Computed values

Calculations on Li2CdSnS4 (Pmn21) with r2SCAN yield a distance from lithium to the furthest atom in its first coordination sphere of 2.452 Å.
With PBE, we obtain for monoclinic LiTaO3 (lithium tantalate) (C2/c, monoclinic) (-1% biaxial strain parallel to (100)) a distance from lithium to the furthest atom in its first coordination sphere of 2.216 Å and an out-of-plane strain normal to (100) of 0.669 %.
Calculations on NaLiSb2Se4 (Pmm2) (+1% uniaxial strain along [001]) with r2SCAN yield a distance from lithium to the furthest atom in its first coordination sphere of 2.857 Å and an avg. transverse strain εT of -0.153 %.
Calculations on rhombohedral Li1 Na1 Nb2 O6 (R3, rhombohedral) (pressurized to 4 GPa) with PBEsol (remark: doubtful) yield a distance from lithium to the furthest atom in its first coordination sphere of 2.196 Å.
With PBEsol, we obtain for monoclinic As2 Li1 O7 Sc1 (C2, monoclinic) (uniaxially strained by -1.2% along [100]) a distance from lithium to the furthest atom in its first coordination sphere of 2.166 Å and an avg. transverse strain εT of 0.303 %.
With PBEsol, we obtain for monoclinic Li1 Mn2 O3 (C2/c, monoclinic) (+1% biaxial strain parallel to (100)) (remark: not the ground state) a distance from lithium to the furthest atom in its first coordination sphere of 2.158 Å and an out-of-plane strain normal to (100) of -0.966 %.
Calculations on monoclinic Br1 Cl3 Li4 (C2/m, monoclinic) (-2.4% biaxial strain parallel to (010)) with PBEsol yield a distance from lithium to the furthest atom in its first coordination sphere of 2.633 Å and an out-of-plane strain normal to (010) of 1.486 %.
With PBEsol, we obtain for LiBSe2 (Cm) (at 20 GPa) a distance from lithium to the furthest atom in its first coordination sphere of 2.354 Å and a ΔV/V of -28.32 %.
With PBEsol, we obtain for monoclinic Ag1 H2 Li1 O2 (Pm, monoclinic) (pressurized to 8 GPa) a distance from lithium to the furthest atom in its first coordination sphere of 1.882 Å and a ΔV/V of -14.46 %.
Calculations on monoclinic Co3 Li1 O6 (C2/m, monoclinic) (+2% biaxial strain parallel to (001)) with PBEsol yield a distance from lithium to the furthest atom in its first coordination sphere of 2.186 Å and an out-of-plane strain normal to (001) of -1.468 %.
With r2SCAN, we obtain for orthorhombic Cl2 Li5 P1 S4 (Amm2, orthorhombic) (uniaxially strained by -1.5% along [010]) a distance from lithium to the furthest atom in its first coordination sphere of 2.705 Å.
With PBEsol, we obtain for monoclinic Br8 Cd1 Li3 Na3 (C2/m, monoclinic) (+0.75% biaxial strain parallel to (100)) a distance from lithium to the furthest atom in its first coordination sphere of 2.872 Å and an out-of-plane strain normal to (100) of -0.515 %.